First-principles data

compound  space group  functional  mass per unit volume [g/cc]  average nearest-neighbor distance [Å]  lattice parameter a [Å]  c-axis lattice parameter [Å]  mean distance between the indium site and the 4 closest atoms [Å]
BeIn2N4Si  I-42m, tetragonal  r2SCAN meta-GGA  5.732  1.878  4.493  9.263  2.128